Simulation summary

According to DFT (r2SCAN), La2Pd3AlSn4 (P-4m2) has an average net Bader charge per La atom of 1.56 e, an average net Bader charge per Pd atom of -0.99 e, an average net Bader charge per Al atom of 1.16 e and an average net Bader charge per Sn atom of -0.33 e.

At the r2SCAN+U level, CuZn2F6 (P42/mnm) shows an atomic volume of 11 Å3/atom.

At the hybrid DFT (HSE06) level, potassium tetrasilicate wadeite shows a calculated energy gap of 6.6 eV.

At the DFT (r2SCAN) level, Tl2Ba3PuO9 (P-3m1) shows an average electron effective mass of 0.69 m_e.

At the DFT (r2SCAN) level, Cu5Ga4 (P-1) shows an Im ε_inter at ħω = 0.5 eV of 113, an Im ε_inter at ħω = 0.75 eV of 68, an Im ε_inter at ħω = 1 eV of 43, an Im ε_inter at ħω = 1.25 eV of 27, an Im ε_inter at ħω = 1.5 eV of 19 and an Im ε_inter at ħω = 2 eV of 15.

According to r2SCAN+rVV10, Cs2RbK3Br6 (C2/m) has a nearest-neighbour K–Br distance of 3.27 Å, a nearest-neighbour Rb–Br distance of 3.46 Å and a nearest-neighbour Cs–Br distance of 3.53 Å.

According to DFT (r2SCAN), Zn3Ga (Pm-3m) has a 3d-projected electron count per Zn site in the occupied bands of 10, a centroid of the occupied Zn 3d PDOS (E_F = 0) of -7.90 eV, a 4s-projected electron count per Ga site in the occupied bands of 1.7, a centroid of the occupied Ga 4s PDOS (E_F = 0) of -6.57 eV, a 4p-projected electron count per Ga site in the occupied bands of 3.3 and a centroid of the occupied Ga 4p PDOS (E_F = 0) of -4.05 eV.

At the r2SCAN+rVV10 level, BaSrPb2I8 (P2/m) shows a centroid of the occupied I 5p PDOS (E_VBM = 0) of -1.23 eV.

At the r2SCAN+rVV10 level, C4H6CaN6O8P2 (P21/c) shows a 2p-projected electron count per N site in the occupied bands of 4.1, a centroid of the occupied N 2p PDOS (E_VBM = 0) of -4.97 eV, a 1s-projected electron count per H site in the occupied bands of 0.5 and a centroid of the occupied H 1s PDOS (E_VBM = 0) of -7.11 eV.

At the DFT (r2SCAN) level, the Mössbauer signal from 237Np nuclei in Ag2FeNpO6 (C2/m) shows a Np Mössbauer isomer shift with respect to NpAl2 of -75 mm/s.

At the r2SCAN+rVV10 level, Lu(OH)2Cl (Pnma) shows a m_e* along b of 0.74 m_e, an electron effective mass along a of 1.1 m_e and an electron effective mass m_e* along the c direction of 1.5 m_e.

According to r2SCAN+rVV10, BiRh2Te2 (P6_3/mmc) has a C11 of 124 GPa, a C12 of 76.1 GPa, a C13 of 41.1 GPa, a C33 of 76.3 GPa and a C44 of 34.2 GPa.

According to hybrid DFT (HSE06), NaMgCuH4 (P2_1/m) has a calculated minimum direct band gap of 3.99 eV and a calculated band gap including spin-orbit coupling of 3.62 eV.

According to DFT (r2SCAN), Zr3Rh3Zn2 (P6_3/mcm) has a V_zz(Zn) of 0.56 ×10²¹ V/m², a η_Q(Zn) of 0.00, a magnitude of the Zn quadrupole coupling constant of 1.65 MHz and a frequency of the uppermost Zn NQR line of 0.495 MHz.

According to DFT (r2SCAN), YCo9Ge4 (I4/mcm) has a mean Bader atomic volume of yttrium of 15.2 Å³, a mean Bader atomic volume of cobalt of 11.9 Å³ and a mean Bader atomic volume of germanium of 14.8 Å³.

According to DFT (r2SCAN), Sc2MgRh5Si2 (P4/mbm) has an Im ε_inter at ħω = 3 eV of 12 and an Im ε_inter at ħω = 5 eV of 8.5.